{"compound": "SrS", "system": "(001) film, about 15 Å thick", "method": "HSEsol", "calculated band gap [eV]": 3.31}
{"compound": "Al1 Co1 Cu1 Ir1", "system": "(110)-oriented film, ~8 Å thick", "method": "HSE03", "calculated band gap [eV]": 0.00}
{"compound": "Cl2 Co2 O4 Sr3", "space_group": "I4/mmm", "method": "hybrid DFT (HSE06)", "calculated band gap [eV]": 0.00}
{"compound": "VCoGe", "space_group": "Pnma", "system": "(100) surface, 14.9 Å film", "method": "HSE12s", "calculated band gap [eV]": 0.00}
{"compound": "Ag1 Br4 H2 Rb1", "space_group": "I222", "system": "(010) slab, 12.1 Å thick", "method": "hybrid DFT (HSE06)", "calculated band gap [eV]": 4.39}
{"compound": "Ru1 Sc2 Sn1", "space_group": "P4/mmm", "system": "(110) slab, 4.5 Å thick", "method": "HSE03", "calculated band gap [eV]": 0.00}
{"compound": "Ge2 Sn1", "space_group": "Imma", "system": "(110) slab, H-terminated 4.0 Å slab", "method": "vdW-DF3-opt2", "calculated band gap [eV]": 2.71}
{"compound": "ScBiO3", "space_group": "Pnma", "system": "(001) surface, 11.1 Å film", "method": "hybrid DFT (HSE06)", "calculated band gap [eV]": 3.24}
{"compound": "Ca3 Ge1 Si1 Sr1", "space_group": "Pm", "method": "DFT (LDA)", "calculated band gap [eV]": 0.37}
{"compound": "Au1 Cu2 Zn1", "space_group": "I4̄m2", "system": "(100) slab, 9.4 Å thick", "method": "WC", "calculated band gap [eV]": 0.00}
{"compound": "Se", "system": "(001)-oriented film, around 11 angstroms thick, outermost selenium swapped out for tellurium", "method": "rev-vdW-DF2", "calculated band gap [eV]": 0.00}
{"compound": "LaRh2P2", "space_group": "I4/mmm", "system": "(100) surface, 8.3 Å film", "method": "HISS", "calculated band gap [eV]": 0.00}